Simulation summary

## Y2HfSe5 (space group Pnma)
r²SCAN shifted to the HSE06 gap results
RI at 589 nm (along a): 3.33
refractive index n$_b$ at 589 nm: 3.39
refractive index n$_c$ at 589 nm: 3.31

## Ba$_3$MgGe$_2$O$_8$ (space group P$\bar{3}$m1, No. 164)
DFT (r2SCAN) results
band gap pressure coefficient: 67.8 meV/GPa
calculated bandgap volume deformation potential α$_V$: -6.37 eV
bulk modulus B: 94.0 GPa

## Pd$_5$SnTe (space group P4/mmm, No. 123)
DFT (r2SCAN) results
imaginary part of the interband dielectric function at 0.5 eV: 48
imaginary part of the interband dielectric function at 0.75 eV: 45
imaginary part of the interband dielectric function at 1 eV: 26
imaginary part of the interband dielectric function at 1.25 eV: 23
imaginary part of the interband dielectric function at 1.5 eV: 26
imaginary part of the interband dielectric function at 2 eV: 15

## Mg$_4$Pd$_3$Au$_2$ (space group C2/m, No. 12)
DFT (r2SCAN) results
ρλ along the worst axis: 13.5 ×10⁻¹⁶ Ω m²

## Sc$_3$ZnAl (space group Cmcm, No. 63)
DFT (r2SCAN) results
EFG V$_{zz}$ (Zn): -0.95 ×10²¹ V/m²
η of the EFG at Zn: 0.05
magnitude of the Zn quadrupole coupling constant: 2.79 MHz
highest Zn NQR frequency: 0.836 MHz
EFG V$_{zz}$ (Al): -0.10 ×10²¹ V/m²
η of the EFG at Al: 0.61

## Ca$_2$PtGa$_3$ (space group P6$_3$/mmc, No. 194)
DFT (r2SCAN) results
EFG V$_{zz}$ (Ca): 1.55 ×10²¹ V/m²
η of the EFG at Ca: 0.00
magnitude of the Ca quadrupole coupling constant: 1.53 MHz
highest Ca NQR frequency: 0.328 MHz
EFG V$_{zz}$ (Ga): -5.81 ×10²¹ V/m²
η of the EFG at Ga: 0.36

## FeCuP$_6$ (space group C2/m, No. 12)
DFT (r2SCAN) results
EFG V$_{zz}$ (Fe): -2.70 ×10²¹ V/m²
η of the EFG at Fe: 0.51
EFG V$_{zz}$ (Cu): -1.34 ×10²¹ V/m²
η of the EFG at Cu: 0.33
magnitude of the Cu quadrupole coupling constant: 7.15 MHz
highest Cu NQR frequency: 3.64 MHz

## Sr$_2$Mg$_3$Zn$_4$Al (space group P$\bar{4}$m2, No. 115)
DFT (r2SCAN) results
reflectance (λ = 450 nm): 58 %
reflectance (λ = 550 nm): 61 %
reflectance (λ = 633 nm): 67 %
reflectance (λ = 650 nm): 67 %

## UOF4 (space group R3m)
r²SCAN shifted to the HSE06 gap results
direct optical absorption onset E$_{onset}$ at 1 μm⁻¹: 4.84 eV
calculated energy difference ΔE (absorption onset minus band gap): 0.06 eV
direct optical absorption onset E$_{onset}$ at 10 μm⁻¹: 5.33 eV
coefficient of direct absorption for 589 nm light: 0.00 per μm
ideal solar cell efficiency for a 0.5 μm thick absorber with direct absorption only: 0.0 %

## Ba$_2$SrNp$_3$N$_8$ (space group R3m, No. 160), 237Np Mössbauer spectrum
DFT (r2SCAN) results
isomer shift (IS) at the Np site relative to NpAl$_2$: -45 mm/s

## Ca$_5$Ag$_2$Au (space group I4/mcm, No. 140)
DFT (r2SCAN) results
unscreened Drude plasma energy: 3.23 eV
minimum Drude plasma frequency over polarization directions: 2.99 eV
lowest plasmon energy ħω_pl: 4.01 eV
transparency window width above the plasmon energy: 0.00 eV
−Re(ε)/Im(ε) at a wavelength of 633 nm: 1.4
solar absorptance α$_s$ (opaque): 28 %

## Zr$_2$CuAg (space group Pmma, No. 51)
DFT (r2SCAN) results
unscreened Drude plasma energy: 4.58 eV
minimum Drude plasma frequency over polarization directions: 4.25 eV
lowest plasmon energy ħω_pl: 13.67 eV
solar absorptance α$_s$ (opaque): 43 %
daylight transmission at 10 nm thickness: 16 %
width of the hyperbolic frequency range: 0.00 eV

## Bi2MgHfO6 (space group R3)
DFT (r2SCAN) results
second-order elastic constant C$_{15}$: -0.1 GPa

## Zr2Ru5InB2 (space group P4/mbm)
DFT (r2SCAN) results
bulk modulus K: 232 GPa

## Cs$_3$TeSe (space group P$\bar{6}$, No. 174)
r²SCAN+rVV10 results
B/G ratio: 2.33
longitudinal speed of sound: 2.30 km s⁻¹
transverse speed of sound: 1.20 km s⁻¹
average elastic wave velocity v$_m$: 1.34 km s⁻¹
Debye temperature θ$_D$: 111 K
minimum lattice thermal conductivity κ$_{min}$: 0.20 W m⁻¹ K⁻¹

## LaY$_4$Te$_6$ (space group Cmcm, No. 63)
r²SCAN+rVV10 results
calculated energy gap including spin-orbit interaction: 0.00 eV

## Ru3Al2Sn (space group P4/mmm)
DFT (r2SCAN) results
imaginary part of the interband dielectric function at 0.5 eV: 15
imaginary part of the interband dielectric function at 0.75 eV: 6.2
imaginary part of the interband dielectric function at 1 eV: 3.5
imaginary part of the interband dielectric function at 1.25 eV: 2.4
imaginary part of the interband dielectric function at 1.5 eV: 2.9
imaginary part of the interband dielectric function at 2 eV: 7.1

## CsK$_2$Pt$_3$P$_2$ (space group R$\bar{3}$m, No. 166)
r²SCAN+rVV10 results
n(P 3p) per atom summed over filled states: 4.0
occupied P 3p band center relative to the Fermi level: -2.98 eV

## YAgS$_2$ (space group P2/m, No. 10)
hybrid DFT (HSE06) results
calculated energy band gap: 2.99 eV

## Ni$_5$PtAl$_6$ (space group Cmmm, No. 65)
DFT (r2SCAN) results
unscreened Drude plasma energy: 6.30 eV
minimum Drude plasma frequency over polarization directions: 6.18 eV
lowest plasmon energy ħω_pl: 19.33 eV
solar absorptance α$_s$ (opaque): 37 %
daylight transmission at 10 nm thickness: 40 %
width of the hyperbolic frequency range: 0.00 eV

## HoAuSn (space group F-43m)
DFT (r2SCAN) results
mean Bader basin volume V$_{Bader}$ of Ho: 17.1 Å³
mean Bader basin volume V$_{Bader}$ of Au: 28.3 Å³
mean Bader basin volume V$_{Bader}$ of Sn: 28.4 Å³

## Na$_2$FeS$_2$ (space group Ibam, No. 72)
DFT (r2SCAN) results
EFG V$_{zz}$ (Na): -0.43 ×10²¹ V/m²
η of the EFG at Na: 0.08
magnitude of the Na quadrupole coupling constant: 1.08 MHz
highest Na NQR frequency: 0.541 MHz
EFG V$_{zz}$ (Fe): -3.87 ×10²¹ V/m²
η of the EFG at Fe: 0.79

## BaMg$_8$Zn$_4$ (space group I4/mmm, No. 139)
DFT (r2SCAN) results
cell volume per atom: 21.3 A^3/atom

## Pt$_6$Cu$_5$Sn (space group Cmmm, No. 65)
DFT (r2SCAN) results
N(E$_F$) with SOC: 0.44 per eV per atom